Mg₂Zr₂Zn in I4/mmm by TM (remark: doubtful: it includes the strain energy of another functional's geometry) -> energy of formation -0.10 eV/atom
Sc8Ni6InSn in P2/m by vdW-DF2 (remark: doubtful: it includes the strain energy of another functional's geometry) -> energy of formation -0.43 eV/atom
Ta₅Ru in Cmmm by PET-MAD-S 1.6 (machine-learned potential) -> energy of formation -0.16 eV/atom
BaAg₅Zn₂ in Immm by PET-OMat-S (machine-learned potential) -> energy of formation -0.12 eV/atom